Simulation summary

Compound & Symmetry & System & Theory & Fröhlich scattering rate for holes in the pristine material at 600 K [per ps] & Seebeck coefficient calculated with AMSET at 600 K and a hole concentration of 10¹⁹ cm⁻³ [μV/K] \\
\hline
Au2SbAsTe2 & Cc & temperature: 600, bands: hse06, carriers: holes, doping: 19 & AMSET without the carriers' screening of phonons (r²SCAN's bands fitted to HSE06's, with spin-orbit coupling) & 13.9 & 404 \\